When a Hf atom (bonded to 8 O at 2.03 to 2.81 Å; 3.0 Å into the amorphous HfO2 from the interface) in a stack of Si(001)–HfO2 interface is calculated with DFT-HSE06 (remark: one small model of the interface), the intrinsic-atomic-orbital (IAO) charge of Hf (ground state) is 1.54 e. When a Hf atom (bonded to 7 O at 2.03 to 2.28 Å; 0.2 Å into the amorphous HfO2 from the interface) in a stack of amorphous InGa3Zn2O8 capped with amorphous HfO2 is calculated with DFT-HSE06 (remark: one small model of the interface), the intrinsic-atomic-orbital (IAO) charge of Hf (ground state) is 1.48 e. We ran DFT-HSE06 on a Hf atom (bonded to 6 O at 2.00 to 2.18 Å; 2.5 Å from the defect's centre; 1.6 Å into the monoclinic HfO2 from the interface) at an O vacancy (charge 0; 0.2 Å into the monoclinic HfO2 from the interface) in a stack of monoclinic HfO2(001) on amorphous SiO2 (remark: one small model of the interface) and found that its intrinsic-atomic-orbital (IAO) charge of Hf (ground state) is 1.54 e. When a Hf atom (bonded to 5 O at 1.95 to 2.18 Å; 3.2 Å into the amorphous HfO2 from the interface) in a stack of amorphous HfO2 on amorphous In2O3 is calculated with DFT-HSE06 (remark: one small model of the interface), the intrinsic-atomic-orbital (IAO) charge of Hf (ground state) is 1.58 e. When a Hf atom (bonded to 6 O at 2.00 to 2.17 Å; 5.7 Å into the amorphous HfO2 from the interface) in a stack of amorphous HfO2 on amorphous InGaZn4O7 is calculated with DFT-HSE06 (remark: one small model of the interface), the intrinsic-atomic-orbital (IAO) charge of Hf (ground state) is 1.55 e. We ran DFT-HSE06 on a Hf atom (bonded to 5 O at 2.02 to 2.34 Å and 1 Hf at 3.43 Å; 1.9 Å from the defect's centre; 2.2 Å into the amorphous HfO2 from the interface) at an O vacancy (charge 0; 3.1 Å into the amorphous HfO2 from the interface) in a stack of amorphous Al2O3 capped with amorphous HfO2 (remark: one small model of the interface) and found that its intrinsic-atomic-orbital (IAO) charge of Hf (ground state) is 1.32 e. We ran DFT-HSE06 on a Hf atom (bonded to 6 O at 1.99 to 2.15 Å; 4.2 Å into the amorphous HfO2 from the SiO2/HfO2 interface nearest the channel's upper face) in a stack of HfO2/SiO2 on Si(001) (model 2) (remark: one small model of the interface) and found that its intrinsic-atomic-orbital (IAO) charge of Hf (ground state) is 1.50 e. We ran HSE06 on HSE06+D3(BJ) geometries on a Hf atom (bonded to 7 O at 2.03 to 2.30 Å; 2.3 Å into the amorphous HfO2 from the interface) in a stack of amorphous HfO2/monolayer WS2 stack (remark: one small model of the interface) and found that its intrinsic-atomic-orbital (IAO) charge of Hf (ground state) is 1.57 e. When a Hf atom (bonded to 5 O at 1.89 to 2.17 Å; 2.8 Å into the amorphous Hf0.5Zr0.5O2 from the SiO2/Hf0.5Zr0.5O2 interface nearest the channel's lower face) in a stack of film of Hf0.5Zr0.5O2 on SiO2-covered Si(001) is calculated with DFT-HSE06 (remark: one small model of the interface), the intrinsic-atomic-orbital (IAO) charge of Hf (ground state) is 1.59 e. When a Hf atom (bonded to 5 O at 1.97 to 2.24 Å and 1 As at 2.91 Å; 1.9 Å into the amorphous HfO2 from the interface) in a stack of HfO2 on GaAs(110) is calculated with DFT-HSE06 (remark: one small model of the interface), the intrinsic-atomic-orbital (IAO) charge of Hf (ground state) is 1.53 e. When a Hf atom (bonded to 6 O at 2.04 to 2.22 Å; 2.2 Å from the defect's centre; 1.5 Å into the orthorhombic Hf0.5Zr0.5O2 from the interface) at an O vacancy (charge +2; 0.4 Å into the orthorhombic Hf0.5Zr0.5O2 from the interface) in a stack of o-phase Hf0.5Zr0.5O2(100) on an amorphous SiO2 layer is calculated with DFT-HSE06 (remark: one small model of the interface; the alloy is an ordered stand-in; atoms move off their sites), the intrinsic-atomic-orbital (IAO) charge of Hf (ground state) is 1.60 e.